First-principles data

With dielectric-dependent r²SCAN hybrid on r²SCAN geometries, we obtain for the 30° Shockley partial dislocation in Si in Fd$\bar{3}$m (Burgers vector 1/6⟨112⟩, line along ⟨110⟩, glide plane (111), core structure: glide set, with its core atoms paired along the line, dipole array with cores 18 Å apart) (remark: the same calculation in HSE06 missed its lab check) an E$_{HOMO}$ − E$_{VBM}$(bulk), with bulk E$_g$ = 1.14 eV of 0.15 eV and a lowest unoccupied state above the bulk valence band maximum, for a bulk band gap of 1.14 eV of 1.10 eV. Calculations on gaseous ZnMe (name: methylzinc) with ωB97M-V//ωB97X-D3(BJ) yield a Zn 4s component of the MO hosting the attached electron after geometry relaxation of the anion of 50 %, a C 2p component of the MO hosting the attached electron after geometry relaxation of the anion of 24 %, a C 2s component of the MO hosting the attached electron after geometry relaxation of the anion of 7 %, a proportion of the added electron's orbital lying outside the occupied shells of the free atoms at the optimized anion geometry of 18 % and a r$_{rms}$ (added-electron orbital, anion at its optimized geometry) of 2.4 angstrom. Calculations on one Li atom on free-standing monolayer 1H-WSe2 with O in place of one Se of the upper face (where it lands from above) with r²SCAN+rVV10 (remark: the spin state depends on the k-mesh) yield an atomic moment of lithium by Hirshfeld analysis of 0.00 μB and a spin moment of the whole cell (N↑ − N↓) of 1 μB. With ωB97M-V//ωB97X-D3(BJ), we obtain for gaseous SiMe2(OiPr) (name: isopropoxodimethylsilicon) an energy change on structural relaxation of the cation after vertical ionization of -1.26 eV and an E(anion//anion) − E(anion//neutral) of -0.63 eV. Calculations on the CoSi$_2$ film grown by thermal ALD from sequential CoCl$_2$ and Si$_3$H$_8$ exposures, in that order, on Si-terminated CoSi$_2$(111) (doses: 10 Pa for 2 s then 100 Pa for 10 s, with 5 s purges) with a mean-field microkinetic model on rev-vdW-DF2 (worse than guessing on published processes) (remark: this model missed its lab check; growth from the precursor alone may be false; some by-products' volatility is assumed; saturation is unsure, as dense layers rebuild the surface; unlimited, CVD-like growth from an endless supply of gas; the amount may depend on the film's assumed reach) yield a net Co deposition per ALD cycle at 300 °C of 49 atoms/nm², a net Si deposition per ALD cycle at 300 °C of 98 atoms/nm², a net Co deposition per ALD cycle at 400 °C of 62 atoms/nm² and a net Si deposition per ALD cycle at 400 °C of 120 atoms/nm². With r²SCAN-D4/SMD//B3LYP-D4 with 12 explicit outer waters, we obtain for the aqueous-phase deprotonation reaction [Zn(H$_2$O)$_6$]²⁺ → [Zn(OH)(H$_2$O)$_5$]⁺ + H⁺ (remark: the same calculation in ωB97M-V/SMD missed its lab check; the method's mean absolute error on like measurements is 2.6 log units) an acidity constant pK_a at 25 °C of 4.9. Calculations on an extra Cu atom in amorphous GeO2 (charge -1, Fermi level at mid-gap, mean over cells' lowest sites) with r²SCAN (remark: not checked against measurements; a learned potential made the glass) yield a formation energy in the Cu-rich limit (bulk Cu reference) of 2.66 eV and a formation energy with μ_Cu set to the energy of an isolated Cu atom of -1.24 eV. With transition-state theory on optB88-vdW//r²SCAN+rVV10, we obtain for the reaction [C2H3O2]* + Hf(NO3)4 → NO3* + [C2H3O2]Hf(NO3)3 at a full inhibitor layer of acetic acid (bound by AcOH + OH* → C2H3O2* + H2O; 3.4 per nm²), less one molecule per cell, on OH-terminated amorphous SiO$_2$ (4.1 OH nm⁻²) (lateral cell area 1.45 nm², under 10 Pa of gas) (remark: not checked against measurements; one patch of a glass that a learned potential made; the slab has a lower form; with estimated vibrations) a base-10 logarithm of the per-site net rate in s⁻¹ at 150 °C, assuming no competing reactions of -10.7, a base-10 logarithm of the per-site net rate in s⁻¹ at 250 °C, assuming no competing reactions of -7.7 and a base-10 logarithm of the per-site net rate in s⁻¹ at 350 °C, assuming no competing reactions of -6.9. Calculations on an O vacancy near the o-Hf$_{0.5}$Zr$_{0.5}$O$_2$(100)/a-SiO$_2$ interface (5.0 Å into the amorphous SiO2 from interface 1, total charge +1, reaction: Si-H-Si → Si-Si + H on a nearby anion) with r²SCAN (remark: one path at one site in one model; the end differs between HSE06 and r2SCAN; only H's modes are counted; not checked against measurements) yield a ΔE$_{ZPE}$‡ (forward, H) of -0.071 eV, a ΔE$_{ZPE}$‡ (forward, D) of -0.050 eV, a zero-point vibrational energy correction to the reverse activation barrier, ordinary hydrogen (¹H) of -0.146 eV, a ZPE(transition state) − ZPE(final state) for deuterium of -0.103 eV, a ZPE(final state) − ZPE(initial state), H isotope of 0.076 eV and a ΔE$_{ZPE}$ (reaction, D) of 0.054 eV. With ωB97M-V//PBE0-D3(BJ), we obtain for the gas-phase reaction Rh(acnac)3 + NH3 → Rh(NH2)(acnac)2 + Hacnac (acnac: 4-methylamino-3-penten-2-onato) (remark: not checked against measurements; the saddle lies below the separated products; the barrier from the reactants' complex may be much higher) a one-step enthalpic barrier at 298 K, measured from the isolated reactants of 55.5 kJ/mol, a ΔG‡ (298 K, 1 bar), one step, relative to separated reactants of 99 kJ/mol, a ΔG‡ (500 K, 1 bar), one step, relative to separated reactants of 130 kJ/mol and a ΔG‡ (700 K, 1 bar), one step, relative to separated reactants of 162 kJ/mol. With r²SCAN, we obtain for monoclinic (P21/c) ZrO$_2$ where La and Ge occupy 6.25% and 3.12% of the cation sites and compensating vacancies occupy 1.56% of the O sites (fully relaxed, single Zr$_{29}$La$_2$GeO$_{63}$ SQS) (remark: not checked against measurements) a calculated band gap (counting any defect levels) of 4.16 eV. Calculations on the O interstitial (O$_{\mathrm{i}}$) in W$_5$Si$_3$ in I4/mcm with RPBE (remark: not checked against measurements) yield an E$_f$ − E$_f$,min for O sites, W-rich limit bounded by zero native defect formation energy of 0.72 eV, an E$_f$ − E$_f$,min for O sites, Si-rich limit bounded by zero native defect formation energy of 1.04 eV and a formation energy relative to the most stable O site, at the midpoint of the chemical potential range of 0.78 eV. With r²SCAN-D4/SMD//B3LYP-D4, we obtain for the aqueous cleavage of the Si-N bond of Si(NHSiH3)3-NH2 (a cluster model of silicon nitride) by H3PO4 (3 further explicit waters, etchant at 1 mol/L, associative path) (remark: this method missed its lab check) a ΔG of the reactant complex vs. separated reactants (25 °C) of -10.4 kJ/mol, a Gibbs free energy change at 25 °C from the separated reactants to transition state 1 (Si-O bond-forming step) of 16.5 kJ/mol, a relative free energy ΔG of the adduct IM1 at 25 °C (separated reactants taken as zero) of -27.5 kJ/mol, a Gibbs free energy change from the isolated reactants to the second transition state (hydrogen transfer) at 25 °C of -27.5 kJ/mol, a Gibbs free energy of the second intermediate (adduct) relative to the separated reactants at 25 °C of -31.6 kJ/mol and a ΔG‡ for Si-N bond cleavage via TS3 measured from the separated reactants at 25 °C of -8.3 kJ/mol. With B3LYP-D4/C-PCM with no outer waters, we obtain for the aqueous species MoO$_3$(C$_2$H$_3$O$_2$)(C$_2$H$_4$O$_2$)⁻ (distorted octahedral, singlet, ligand bound by 3 carboxyl O, protonated at carboxyl O; ligand, in any protonation state: acetate) a largest harmonic wavenumber of 3182 1/cm. With PBE0-D3(BJ)/SMD//B3LYP-D4, we obtain for aqueous Ge–H oxidation of Ge, modeled by the cluster Ge(GeH$_3$)F$_2$-H, with HO$_2$⁻ as the oxidizing agent (+3 explicit H₂O, c(etchant) = 1 mol/L, stepwise oxidation, alternative to the most favorable path found) (remark: this method missed its lab check; ωB97M-V's barriers for Ge and SiGe are far above those from measured etch rates) a Gibbs energy of activation at 25 °C taken as the largest increase from the reactants or any preceding minimum of 106.5 kJ/mol. With transition-state theory with Eckart tunneling on PBE0-D3(BJ)//ωB97X-D3(BJ), we obtain for MoO$_2$Br$_2$ + BCl$_3$ → MoO(BCl$_2$O)Br$_2$Cl (addition, gas phase) (remark: not checked against measurements; may be far slower at low pressure) a log₁₀ of the rate coefficient in cm³ molecule⁻¹ s⁻¹ at 100 °C in the high-pressure limit of -16.4, a log₁₀ of the rate coefficient in cm³ molecule⁻¹ s⁻¹ at 200 °C in the high-pressure limit of -16.2, a log₁₀ of the rate coefficient in cm³ molecule⁻¹ s⁻¹ at 300 °C in the high-pressure limit of -16.0 and a log₁₀ of the rate coefficient in cm³ molecule⁻¹ s⁻¹ at 400 °C in the high-pressure limit of -15.9. With HSE06 on r²SCAN geometries, we obtain for an O atom (bonded to 1 Ga and 3 Zn; 3.94 Å from the defect) at an O vacancy holding one H (charge +1; as H on metal; the missing O was bonded to 2 Ga and 1 Zn; nearest metals Ga at 1.8 Å, Zn at 1.9 Å, Zn at 2.5 Å, Ga at 3.2 Å and Zn at 3.6 Å) in amorphous Ga-Zn oxide (Ga:Zn = 1:2) (remark: such values missed their lab check; a learned potential made the glass; includes a lasting rearrangement of the glass) a ¹⁷O QCC (C_Q) of -0.98 MHz. Calculations on methoxo(methyl)bis(methylcyclopentadienyl)hafnium adsorbed on a full inhibitor layer of butanethiol (bound by BuSH + OH* → C4H9S* + H2O; 3.3 per nm²), less one molecule per cell, on OH-terminated amorphous HfO$_2$ (6.7 OH nm⁻²) (lateral cell area 1.19 nm², under 10 Pa of gas) with transition-state theory on rev-vdW-DF2//r²SCAN+rVV10 (remark: not checked against measurements; one patch of a glass that a learned potential made; with estimated vibrations) yield a log10 of the fractional coverage of physisorbed or chemisorbed intact molecules in equilibrium with the gas at 250 °C, not counting reactions of -7.7. With ωB97M-V/SMD//B3LYP-D4, we obtain for the first TS on the Ge–O cleavage pathway for F⁻ attack on the GeO$_2$ model cluster Ge(OH)$_3$-OGe(OH)$_3$ in aqueous solution (3 further explicit waters, etchant at 1 mol/L, associative path; at this point: Ge-F forms) a WBI of the Ge–O bond to the leaving group of 0.72, a partial charge on the central Ge from IAO population analysis of 1.75 e, an IAO charge on the leaving O of -0.94 e and a Ge-F Wiberg bond order (forming bond) of 0.15. With GGA-PBEsol, we obtain for Pca2₁ HfO$_2$ with Y on 3.12% and Nb on 3.12% of the cation sites (fully relaxed, single Hf$_{30}$YNbO$_{64}$ SQS) (remark: not checked against measurements) an arithmetic mean of the Voigt and Reuss bulk moduli of 216 GPa and an arithmetic mean of the Voigt and Reuss shear moduli of 111 GPa. Calculations on the aqueous half-reaction [VOCl2(H2O)3] + H⁺ + e⁻ ⇌ [VCl2(OH)(H2O)3] with PBE0-D3(BJ)/SMD//B3LYP-D4 with no outer waters (remark: the same calculation in ωB97M-V/SMD missed its lab check; the method's mean absolute error on like measurements is 0.38 V) yield a standard electrode potential vs SHE of 0.43 V. Calculations on Cl/TiN(100) with 5.6 Cl atoms nm⁻² adsorbed on the originally clean surface (0.71 nm^2 surface supercell) with r²SCAN+rVV10 (remark: from a provisional projection) yield a back-bond strength as mean ICOHP before modification, Ti–N bonds that stay intact at surface Ti bonding to 1 added Cl of -3.52 eV and a final-state average ICOHP of the unbroken back bonds to N of surface Ti atoms having 1 added Cl neighbours of -3.02 eV. With r²SCAN, we obtain for interstitial Mn in zinc-blende SiGe in F-43m (an ordered alloy, net spin 4 μB at charge +1 and 3 μB at charge 0) (remark: the spin is unsure; the carrier changes its orbital on the way; such barriers missed their lab check, and real ones can be far lower) a Marcus activation energy for electron capture by the defect in charge state +1 of 0.11 eV and a Marcus barrier height for hole trapping at the defect with charge 0 of 0.51 eV. Calculations on Cl occupying the oxygen site in a-InGaZnO$_4$ cooled from the melt at 3 K/ps (O site with d(O–Zn) = 1.98 Å and d(O–In) = 2.15, 2.17, 2.19 Å in the defect-free cell) with HISS (remark: a learned potential made the glass; not checked against measurements; one site in one model; includes a lasting rearrangement of the glass) yield a (1+/1−) CTL below the CBM of -0.69 eV.